Calculated properties

Compound	Symmetry	System	Functional	Remark	Result	expt.
AuIrO2	P63/mmc	-	DFT (r2SCAN)	-	formation enthalpy -0.4 eV atom⁻¹	-
alpha-tellurium dioxide	-	-	r2SCAN+D3(BJ)	-	static relative permittivity 22	static permittivity 23.44 (paratellurite, single crystal, 300 K)
TiNb2Pt	P42/mmc	-	vdW-DF	-	mean density of states in a window of roughly ±0.2 eV centred on EF 0.779 states/eV per atom	-
chalcopyrite MgSiAs2	I-42d	+0.8% biaxial strain in the (100) plane	DFT-PBEsol	without LO-TO splitting	highest optical phonon frequency at Γ 386 cm^-1	-